DFT results

Q: What does RPBE on rescaled rev-vdW-DF2 geometries give for the I_Ni defect 5.0 Å beneath the Ni/Si-terminated (010) surface of NiSi (c > a > b cell setting) (remark: the same calculation in rev-vdW-DF2 missed its lab check on pure metals; metastable, as a structure with a displaced host atom lies lower)?
A: The energy to replace nickel with iodine, using ferromagnetic solid nickel and gas-phase HI minus ½ H2 as reservoirs is 6.54 eV.

Q: What does RPBE on rescaled rev-vdW-DF2 geometries give for Rh in place of one Co atom 0.9 Å below the Co/Si-terminated CoSi(100) surface (remark: the same calculation in rev-vdW-DF2 missed its lab check on pure metals; the clean slab may be magnetic)?
A: The E_sub (Rh from Rh(s), Co to FM Co(s)) is -0.52 eV.

Task: estimate the PBEsol on r2SCAN geometries result for amorphous Zr41Si11N48 with one Zr atom replaced by Sb (average over sites) (remark: not checked against measurements; a learned potential made the glass).
Answer: ΔE_sub, reference: bulk Sb, bulk Zr 4.56 eV

Q: What does RPBE on rescaled rev-vdW-DF2 geometries give for one Rh dopant at a first-layer Pd lattice site of the Pd(100) slab (remark: the same calculation in rev-vdW-DF2 missed its lab check on pure metals)?
A: The ΔE_sub (Rh from Rh(s), Pd to Pd(s)) is 0.63 eV and the segregation energy relative to the equivalent site 3.9 Å below the surface (negative if this site is favored) is 0.37 eV.